Computed values

formula	symmetry	system	method	remark	surface energy σ [J/m²]
Bi2YLa	R-3m	(11-20) surface, thickness t = 4.5 Å	HSE	doubtful: it includes the strain energy of another functional's geometry	0.79